Compound; Symmetry; System; Functional; Remark; Result
Ni5Zn2Sb; Cmmm; -; r²SCAN; -; bulk modulus B 168 GPa
wurtsalt ZnZrN2; -; (10-12) slab; r²SCAN+rVV10; -; γ_surf 1.66 J m-2
Cs2NaGdCl6; Fm-3m; (110) surface; r²SCAN; -; ionization potential (IP) 7.20 eV
Ag2HgSnTe4; I-4; (101) slab; the study of adsorption in HSE06+D4 (starting from r²SCAN+rVV10's structures); on one of two sides that nearly tie; S adsorption energy (HSE06+D4) 0.69 eV
α-CoV2O6; C2/m; (201) surface; r²SCAN+U+rVV10; -; γ_surf 0.79 J m-2
BaPr2NiO5; Immm; -; r²SCAN; -; "elongation of the equilibrium morphology 1.152; flatness of the Wulff polyhedron 1.17; largest {hkl} Wulff area fraction 26 %; mean specific surface energy of the Wulff polyhedron 0.96 J m-2; formation energy of a 5 nm nanoparticle -2.764 eV per atom; Wulff shape sphericity Ψ 0.92"
Rb2Sr(SeO3)2; R-3m; -; r²SCAN+rVV10; -; magnetic moment 0.00 μB per atom
Ba3Lu4O9; R32; -; r²SCAN+rVV10; -; bulk modulus B 121 GPa